When ordered CsCl0.5Br0.5 in P4/mmm is calculated with PBEsol+D3(BJ), the electron band mass is 0.51 m_0.